tetragonal ordered Sn0.25Ge0.75S2 [I-42m]
functional: PBE+D3(BJ)
hole eff. mass (directional harmonic avg.): 1.534 m₀
VRH shear modulus G: 16.45 GPa
E_Hill: 41.84 GPa
highest Γ-point phonon frequency of the simulation cell: 434.8 1/cm
energy of mixing ΔE_mix (reference states: GeS2 and SnS2, both in space group P42/nmc): 5.136 meV per atom
Poisson's ratio (Voigt–Reuss–Hill average): 0.272

rhombohedral GaInSeTe [R3m]
functional: SCAN
hole eff. mass (directional harmonic avg.): 0.176 m₀

BiSbS3 [C2/m], sheet, 1 layer
functional: PBEsol+D3
hole eff. mass (directional harmonic avg.): 0.573 m₀

triclinic HfNF [P-1]
functional: DFT (PBE)
hole eff. mass (directional harmonic avg.): 1.698 m₀
VRH shear modulus G: 44.03 GPa
E_Hill: 116.0 GPa
Poisson's ratio (Voigt–Reuss–Hill average): 0.318
polycrystalline longitudinal sound velocity: 4.411 km s⁻¹

monoclinic AlGaB2N4 [Cm]
functional: DFT (PBE)
hole eff. mass (directional harmonic avg.): 0.691 m₀

monoclinic NbTaY2O8 [P2]
functional: DFT (PBEsol)
hole eff. mass (directional harmonic avg.): 1.764 m₀
energy of mixing ΔE_mix (reference states: YTaO4 and YNbO4, both in space group P2/c): 0.168 meV per atom

4H-CdI2, 2D slab, 3-layer
functional: r²SCAN+D4
hole eff. mass (directional harmonic avg.): 0.763 m₀

monoclinic GaIn2Al2As5 [Pm]
functional: DFT (PBE)
hole eff. mass (directional harmonic avg.): 0.095 m₀

CdCl2 [R-3m]
functional: PBE+D3(BJ)
remark: doubtful
hole eff. mass (directional harmonic avg.): 1.323 m₀

PtSnS2Se2, 2D slab
functional: DFT-LDA
hole eff. mass (directional harmonic avg.): 0.378 m₀

trigonal Al3InSc2N6 [P31m]
functional: DFT (PBE)
hole eff. mass (directional harmonic avg.): 3.476 m₀

PbGe2Si3C6 [P31m]
functional: GFN1-xTB (tight binding)
hole eff. mass (directional harmonic avg.): 0.869 m₀
VRH shear modulus G: 107.1 GPa
E_Hill: 266.9 GPa
highest Γ-point phonon frequency of the simulation cell: 731.6 1/cm
Poisson's ratio (Voigt–Reuss–Hill average): 0.246
polycrystalline longitudinal sound velocity: 7.480 km s⁻¹

tetragonal WTeMo2O12 [P4]
functional: DFT (PBEsol)
remark: doubtful
hole eff. mass (directional harmonic avg.): 1.818 m₀

2H-MoTe2 [P63/mmc]
functional: DFT (PBE)
hole eff. mass (directional harmonic avg.): 1.503 m₀

monoclinic Ga2AlIn3P3As3 [Cm]
functional: RPBE
hole eff. mass (directional harmonic avg.): 0.122 m₀

rhombohedral ordered Al0.5In1.5O3 [R3]
functional: mBJ
remark: doubtful
hole eff. mass (directional harmonic avg.): 3.342 m₀

tetragonal TlCsClI [P4mm]
functional: DFT (PBEsol)
remark: doubtful
hole eff. mass (directional harmonic avg.): 0.420 m₀

2H-SnS2, 2D slab, number of layers: 1
functional: PBE+D3(BJ)
hole eff. mass (directional harmonic avg.): 0.478 m₀

BaSrZrTiO6 [Pmm2]
functional: DFT (PBEsol)
remark: doubtful
hole eff. mass (directional harmonic avg.): 1.306 m₀

trigonal ordered Mg0.5Cd0.5O [P3m1]
functional: AM05
hole eff. mass (directional harmonic avg.): 0.635 m₀

SrHfNb2O8 [Cm]
functional: DFT (PBEsol)
remark: doubtful
hole eff. mass (directional harmonic avg.): 3.402 m₀

BN [Fmm2], sheet, 4 layers
functional: non-SCC DFTB+LJ (tight binding)
hole eff. mass (directional harmonic avg.): 0.652 m₀

trigonal Zn2CdMgO4 [P3m1]
functional: PBE+D3
hole eff. mass (directional harmonic avg.): 0.751 m₀

monoclinic InAlMg2P2O10 [P21]
functional: RPBE
remark: doubtful
hole eff. mass (directional harmonic avg.): 5.046 m₀

monoclinic AlGa2As2Sb [Cm]
functional: DFT-LDA
remark: doubtful: the gap is so narrow that the bands may be inverted
hole eff. mass (directional harmonic avg.): 0.045 m₀

Tl3AsSeS2 [Cm]
functional: GLLB-SC
hole eff. mass (directional harmonic avg.): 0.744 m₀

ScGa2AlO6 [R3]
functional: DFT (PBEsol)
hole eff. mass (directional harmonic avg.): 2.063 m₀
energy of mixing ΔE_mix (reference states: Sc3AlO6 and Ga3AlO6, both in space group R3): 15.81 meV per atom

monoclinic ordered Sn0.5Si0.5O2 [C2]
functional: DFT (PBE)
hole eff. mass (directional harmonic avg.): 2.092 m₀

3R-WS2 [R3m], 2D slab, 2-layer
functional: PBE+D3(BJ)
hole eff. mass (directional harmonic avg.): 0.878 m₀

tetragonal SrHfO3 [I4/mcm]
functional: DFT-LDA
hole eff. mass (directional harmonic avg.): 2.219 m₀

AlNbO4 [Cmmm]
functional: mBJ
hole eff. mass (directional harmonic avg.): 1.942 m₀

monoclinic TiHf2S6 [C2/m], 2D slab, number of layers: 1
functional: PBE+D3(BJ)
hole eff. mass (directional harmonic avg.): 0.222 m₀